r2SCAN meta-GGA run on amorphous InGaZnO₄ generated with a cooling rate of 3 K/ps, Ga atom (bonded to 4 O; 3.21 Å from the defect) at interstitial H (charge -1; as a hydroxyl; nearest metals Ga at 2.4 Å, In at 2.7 Å, Ga at 2.7 Å, In at 2.9 Å and Ga at 3.2 Å) (remark: not checked against measurements; a learned potential made the glass; it may ionize in a larger cell; metals trap two of the electrons, and in HSE06 such forms are almost never as stable as charge +1; without the cell's charged background, about 0.2 eV higher per unit of positive charge; with the core hole its sign may differ) finished: initial-state Ga 1s core-level shift (CLS) from the mean Ga binding energy in the defect-free film = 0.29 eV, initial-state chemical shift of the Ga 1s XPS binding energy from the same atom's defect-free value = -0.12 eV